DFT (r2SCAN) gives a (101̄0)-oriented Ta₃GaC₂ surface (P6₃/mmc, #194) (remark: on (10−10), with the saddle 0.27 eV below the gas) an energy barrier for dissociating gaseous H₂O on the surface (r²SCAN) of 0.00 eV. DFT (r2SCAN) predicts that lithium hydrogen fluoride (LiHF₂) (R3̄m, #166) has a mass per unit volume of 2.30 g/cc, a decomposition energy (negative if stable) of -19 meV atom⁻¹ and an E_coh per atom of 3.88 eV per atom. Measurements on it find a density of 2.22 g/cm³. DFT (r2SCAN) gives a (011)-oriented Cs₂PbTe₂ surface (P1̄, #2) a VBM depth below vacuum of 3.4 eV. r2SCAN+rVV10 gives zinc aluminum telluride (ZnAl₂Te₄) (Pmn2₁, #31) a cell volume per atom of 31 A^3/atom. r2SCAN+U predicts that FeIrTa₂O₈ (Cmm2, #35) (remark: the magnetic order is undecided) has a magnetic moment of 0.1 Bohr magnetons per atom. DFT (r2SCAN) predicts that a (001)-oriented Hf₂AlSi₃ surface (Amm2, #38) (slab: large) has a r2SCAN-calculated hydrogen adsorption energy ΔE_H of 0.07 eV, a r2SCAN-calculated nitrogen adsorption energy ΔE_N of -0.95 eV and a r²SCAN adsorption energy difference ΔE_H* − ΔE_N* of 1.01 eV. r2SCAN+rVV10 predicts that Hf2ZrGe3Sb2Te (Pnma) has a cell volume per atom of 21 A^3/atom. r2SCAN+rVV10 gives Hg₃Cd₄O₆(OH)Cl (P2/m, #10) a modulus of rigidity of 17 GPa and a Young's modulus of 45 GPa. DFT (r2SCAN) predicts that Tl₃ReO₅ (P2₁, #4) has a total (electronic + ionic) dielectric constant ε0 for screening of a point charge of 11.0. DFT (r2SCAN) gives RbKHfO2(O2) (C2/c) an E_f of -2.3 eV per atom. r2SCAN+rVV10 predicts that a (100)-oriented CsGaAl₂As₂Te₂ surface (I4̄m2, #119) has a semilocal ionization energy of 4.36 eV and an electron affinity Eea calculated with a semilocal XC functional of 3.03 eV. DFT (r2SCAN) predicts that a (011̄2)-oriented Ta₂IrPtGaGe surface (R3m, #160) (remark: may be polar) has a specific surface energy of 2.2 J/m2.